r2SCAN-D4//ωB97X-D3(BJ) gives gaseous Al(NCO) (name: (isocyanato)aluminium) (remark: not checked against measurements; more diffuse functions might bind the anion more) an adiabatic electron affinity EA_ad of 0.41 eV and a negative-ion vertical detachment energy of 0.50 eV. r2SCAN+rVV10 predicts that the reaction Mg(C5H5)2(g) + NH2* → NH(MgC5H5)* + C5H6(g) (exchange with a surface group; the two bonds swap partners) at a surface Ga atom on otherwise bare In$_{0.25}$Ga$_{0.75}$N(10-10) (a neighbouring N bears H, 1.39 nm² cell) (remark: not checked against measurements; a higher saddle may lie on the way; a lower path may exist; one random arrangement of the alloy; the saddle covers only a later part of the step) has an overall energy barrier including desorption (largest rise from any state to a later one) of 2.39 eV. r2SCAN+rVV10 gives the reaction ZrCl4 → ZrCl3* + Cl* on non-crystalline HfO$_2$ with 6.7 surface OH groups per square nanometer (1.19 nm² cell) (remark: this method missed its lab check on barriers; one patch of a glass that a learned potential made) an E$_{TS}$ relative to the separated reactants of -1.81 eV. r2SCAN+rVV10//rev-vdW-DF2 predicts that H transfer from adsorbed CHCCH to the Mo/Si-terminated tetragonal MoSi$_2$(110) surface to give CHCC* and H* (remark: not checked against measurements) has a reaction energy at infinite separation of the adsorbed species of 0.92 eV.